A neutral arsenic-on-tin antisite defect (As_Sn) in CuSnAsS4 (space group Imma, no. 74) (28 atoms/cell) was studied in r2SCAN meta-GGA, where its mean outward shift of the defect site's first shell of neighbours equals -0.003 Å and its largest shift of a host atom equals 0.071 Å. Within r2SCAN meta-GGA, a neutral silver monovacancy (V_Ag) (site 1 of 3) in Ba5Ag3 (space group Fmmm, no. 69) (32 atoms/cell) is found to have a mean outward shift of the defect site's first shell of neighbours of 0.078 Å and a largest shift of a host atom of 0.140 Å. A neutral Te-on-S antisite in Ca3STe2 (space group P63/mmc) (36-atom cell) was studied in HSE06 hybrid DFT, where its mean outward shift of the defect site's first shell of neighbours equals 0.147 Å and its largest shift of a host atom equals 0.150 Å. Within DFT (PBEsol), a neutral gallium monovacancy (V_Ga) (site 5 of 5) in InGa5As3Sb3 (space group Pmm2, no. 25) (24 atoms/cell) is found to have a mean outward shift of the defect site's first shell of neighbours of -0.191 Å and a largest shift of a host atom of 0.235 Å. Within r2SCAN+rVV10, a neutral W-on-Mo antisite (site 1 of 2) in WMoSe3Te (space group Pmm2) (24-atom cell) is found to have a mean outward shift of the defect site's first shell of neighbours of -0.002 Å and a largest shift of a host atom of 0.008 Å. A neutral palladium monovacancy (V_Pd) (8-fold site) in Ca3HfPd4 (space group P4/mmm, no. 123) (32 atoms/cell) was studied in r2SCAN meta-GGA, where its mean outward shift of the defect site's first shell of neighbours equals 0.024 Å and its largest shift of a host atom equals 0.029 Å. Within r2SCAN meta-GGA, a neutral hafnium-on-gallium antisite defect (Hf_Ga) in Hf6ZnGa2 (space group P-62m, no. 189) (27 atoms/cell) is found to have a mean outward shift of the defect site's first shell of neighbours of 0.081 Å and a largest shift of a host atom of 0.165 Å. Within r2SCAN meta-GGA, a neutral platinum monovacancy (V_Pt) in FeCo3Pt4 (space group I4/mmm, no. 139) (32 atoms/cell) is found to have a mean outward shift of the defect site's first shell of neighbours of -0.059 Å and a largest shift of a host atom of 0.071 Å. Within r2SCAN+rVV10, a neutral molybdenum-on-tellurium antisite defect (Mo_Te) (site 4 of 6) in TiMo3S2Te6 (space group P3m1, no. 156) (36 atoms/cell) is found to have a mean outward shift of the defect site's first shell of neighbours of -0.110 Å and a largest shift of a host atom of 0.110 Å. A neutral Ta-on-Pt antisite (site 2 of 3) in TaRh6Pt5 (space group Cmmm) (36-atom cell) was studied in r2SCAN meta-GGA, where its mean outward shift of the defect site's first shell of neighbours equals -0.018 Å and its largest shift of a host atom equals 0.089 Å. Within r2SCAN meta-GGA, a neutral tellurium monovacancy (V_Te) in Zr7Te (space group Fm-3m, no. 225) (32 atoms/cell) is found to have a mean outward shift of the defect site's first shell of neighbours of 0.025 Å and a largest shift of a host atom of 0.025 Å. A neutral antimony-on-gallium antisite defect (Sb_Ga) (site 2 of 3) in Ga5Al2Sb7 (space group P1, no. 1) (28 atoms/cell) was studied in DFT (PBEsol), where its mean outward shift of the defect site's first shell of neighbours equals 0.266 Å and its largest shift of a host atom equals 0.283 Å. A neutral copper monovacancy (V_Cu) in MgZr4Cu (space group P4/mmm, no. 123) (24 atoms/cell) was studied in r2SCAN meta-GGA, where its mean outward shift of the defect site's first shell of neighbours equals -0.042 Å and its largest shift of a host atom equals 0.078 Å. A neutral silver-on-tin antisite defect (Ag_Sn) in AgSnBi (space group R-3m, no. 166) (24 atoms/cell) was studied in r2SCAN meta-GGA, where its mean outward shift of the defect site's first shell of neighbours equals -0.095 Å and its largest shift of a host atom equals 0.170 Å. Within r2SCAN meta-GGA, a neutral scandium-on-hafnium antisite defect (Sc_Hf) (next to 3 Hf, 1 Sc and 12 Zn) in ScHf3Zn8 (space group P3m1, no. 156) (36 atoms/cell) is found to have a mean outward shift of the defect site's first shell of neighbours of 0.011 Å and a largest shift of a host atom of 0.018 Å. Within r2SCAN meta-GGA, a neutral barium monovacancy (V_Ba) in NaBa3IrO6 (space group R-3c, no. 167) (44 atoms/cell) is found to have a mean outward shift of the defect site's first shell of neighbours of 0.122 Å and a largest shift of a host atom of 0.173 Å.